Calculated properties

breaking of the Ge-O bond of Ge(OH)F2-OSiH3 by a H2O2 molecule whose O-O bond stays intact, in aqueous solution, a cluster model of SiGe's oxide, explicit solvation by 3 further H2O, 1 mol dm⁻³ etchant, by an associative mechanism
functional: ωB97M-V/C-PCM//B3LYP-D4
remark: this method missed its lab check
Gibbs free energy of the fourth intermediate (adduct) relative to the separated reactants at 25 °C: 15.6 kJ/mol
Gibbs free energy of the fifth transition state (Ge–O bond cleavage) relative to the separated reactants at 25 °C: 28.5 kJ/mol
ΔG of the product complex vs. separated reactants (25 °C): 20.9 kJ/mol

aqueous reaction of HCl with GeF3-NHGe(OH)3 (a model cluster for the oxidised surface of germanium nitride) that breaks the Ge–N bond, 3 additional explicit water molecules, 1 M preassociated etchant, associative pathway
functional: PBE0-D3(BJ)/SMD//B3LYP-D4
remark: this method missed its lab check
Gibbs free energy of the fourth intermediate (adduct) relative to the separated reactants at 25 °C: -47.4 kJ/mol
ΔG of the product complex vs. separated reactants (25 °C): -59.4 kJ/mol